compound  case  theory  remark  result
0.25 ML O(fcc)/Ir(111)-(2×2)  surface O atom (bonded to H, and to Si of the adsorbate; 1.9 Å above the adsorbate-free surface's top heavy atom) beside reacted SiH3(NMe2) (split into C2H7NSi (on Ir and O), H (on Ir) and OH (with O from the slab, with no bond to the surface)), adsorbed at a surface density of 0.98 × 10¹⁴ per cm²  RPBE ΔSCF on r2SCAN+rVV10 geometries  its lab check passed, but had no case like this; other products may be lower  BE(O 1s) relative to the Fermi edge with single-line experimental calibration 531.28 eV
[Fe(CH2N5)(CH3N5)(OH)2(H2O)2] in water  octahedral, sextet, ligand bound by 2 ring N, protonated at ring N; ligand, in any protonation state: 5-aminotetrazolate  B3LYP-D4/C-PCM with no outer waters  -  highest harmonic vibrational frequency 3824 1/cm
zinc-blende-type AlN alloyed with Li and Ti at cation fractions of 2.08% and 4.17%, respectively  zero stress, one Al45Ti2LiN48 special quasirandom structure (SQS)  GGA-PBEsol  not checked against measurements  relative energy with respect to the wurtzite phase 54.8 meV per formula unit
monoclinic zirconia  defect pair of an oxygen monovacancy and yttrium incorporated on the zirconium sublattice, charge 0, spin 1/2, on the O site with 3 Zr at a mean 2.09 Å, about C1 symmetry, nucleus: O with 3 Zr at 2.05 to 2.20 Å, 3.77 Å from the atom with the most spin  DD-PBE0 on HSE06 geometries  -  isotropic ¹⁷O hyperfine constant A_iso -5.33 MHz; anisotropic ¹⁷O hyperfine coupling constant b (A∥ = a + 2b) -1.41 MHz; e²qQ/h for ¹⁷O 1.00 MHz; net unpaired spin inside the atomic Voronoi polyhedron 0.035 electrons